Computed values

With PBEsol on rescaled r2SCAN geometries, we obtain for a pair of substitutional Cl and F atoms on the Cu sublattice of Cu [Fm-3m] (108-site supercell) (remark: not checked against measurements; the two sharing one site, which wasn't tried, may be lower; only an order of magnitude, with no vibrational entropy) an equilibrium log₁₀[c<sub>pair</sub>/(c<sub>1</sub> c<sub>2</sub>)] in dilute solution at 100 °C (c<sub>1</sub> and c<sub>2</sub> for unpaired atoms, all concentrations per host atom) of 9.4 and an equilibrium log₁₀[c<sub>pair</sub>/(c<sub>1</sub> c<sub>2</sub>)] in dilute solution at 400 °C (c<sub>1</sub> and c<sub>2</sub> for unpaired atoms, all concentrations per host atom) of 5.1.